At the harmonic free energies on optB88-vdW//rev-vdW-DF2 level, an adlayer of atomic O on Ir(100) (1.19 nm² cell) (remark: rough, and ignores reactions) shows an equilibrium adsorbate coverage at 200 °C, p(O2) = 10 Pa of 13.4 per nm², an equilibrium adsorbate coverage at 300 °C, p(O2) = 10 Pa of 13.4 per nm² and an equilibrium adsorbate coverage at 400 °C, p(O2) = 10 Pa of 13.4 per nm².